DFT results

* ZnMgY$_{3}$ in Cmcm, #63: r2SCAN resistivity–mean free path product along the worst axis 36.6 ×10⁻¹⁶ Ω m²
* K$_{2}$RbBr$_{3}$ in Immm, #71: r2SCAN+rVV10 electric field gradient (EFG) V$_{zz}$ at rubidium nuclei 1.01 ×10²¹ V/m², η$_{Q}$(Rb) 0.68, abs(C$_{Q}$) for Rb 3.26 MHz, highest zero-field quadrupole resonance frequency of the Rb nuclei 1.75 MHz, electric field gradient (EFG) V$_{zz}$ at potassium nuclei 0.26 ×10²¹ V/m², η$_{Q}$(K) 0.78
* Mg2Pd6P in Immm: r2SCAN Pd 4d partial density of states at the Fermi level per eV per Pd atom 0.33, P 3p partial density of states at the Fermi level per eV per P atom 0.66
* Cs4AuSb in C2/c: r2SCAN Cs 5p PDOS per atom integrated over occupied states 6.0, DOS-weighted average of E − E$_{VBM}$ over occupied Cs 5p states -10.00 eV, Au 5d PDOS per atom integrated over occupied states 9.9, DOS-weighted average of E − E$_{VBM}$ over occupied Au 5d states -3.59 eV, Sb 5s PDOS per atom integrated over occupied states 1.8, DOS-weighted average of E − E$_{VBM}$ over occupied Sb 5s states -7.13 eV